crystal; symmetry; system; functional; result
fergusonite LaNbO4; C2/c; Ba substituting for La, 1 in 4; PBE; "net spin moment of the cell 0.999 μB; largest spin moment on one atom 0.078 μB"
Hf2Au; I4/mmm, tetragonal; (001)-oriented surface, slab thickness = 17.3 Å; r2SCAN; density of states within about 0.2 eV of the Fermi level 1.003 states/eV per atom
BiScSb2Se2Te4; -; sheet; HSE06; calculated band gap 1.27 eV
Cu3Sn; P63/mmc, hexagonal; (0001)-oriented surface, slab thickness = 4.3 Å; PET-OMat-S (machine-learned potential); surface energy 0.98 J/m²
InGaAl2N4; P3m1, trigonal; silicon at the gallium position, 1/4 substitution; PBEsol; "lattice constant a 3.209 Å; lattice constant c 10.61 Å; mean distance from the doped site to its 4 nearest neighbours 1.803 Å; change in volume per atom -0.556 %"
ordered CdS0.8Se0.2; Imm2, orthorhombic; (100)-oriented surface, slab thickness = 6.2 Å; PBE; ionization potential 5.83 eV
Ba3SrZr2O8; Amm2, orthorhombic; -; rigid-ion Morse (force field); volume 16.8 Å³ per atom
CoPtAgAl; F-43m, cubic; -; EAM (force field); volume 14.4 Å³ per atom